{"formula": "Al₂Ru(101) surface", "sg": "#139", "case": "t_film = 5.9 Å", "xc": "PBEsol", "surface energy γ [J/m2]": 2.49}
{"formula": "Ta3Ru4Al", "sg": "P4/mmm", "case": "(110) surface, 4.3 Å film", "xc": "r2SCAN", "surface energy γ [J/m2]": 2.40}